Simulation summary

When Sc2Se5O13 [P-1] is calculated with r²SCAN+rVV10, the convex hull distance ΔE_hull is 0.0 meV per atom, the cohesion energy is 4.57 eV/atom and the density is 4.36 g/cm3.